Computed values

1. hexagonal La2O3 (P-3m1), Si on La's site next to Si on La's site: HSE06 (remark: shallow levels aren't counted) most positive stable charge state 3 e